With DFT (r2SCAN), we obtain for Sr2Ni4ZnGe3 [P-4m2, tetragonal] an electric field gradient Vzz at Sr of -1.15 ×10²¹ V/m², an asymmetry parameter of the electric field gradient at Sr of 0.19, an absolute value of eQV_zz/h at the strontium nucleus of 8.50 MHz, a Sr NQR frequency ν_NQR (highest line) of 1.41 MHz, an electric field gradient Vzz at Zn of 3.27 ×10²¹ V/m² and an asymmetry parameter of the electric field gradient at Zn of 0.00.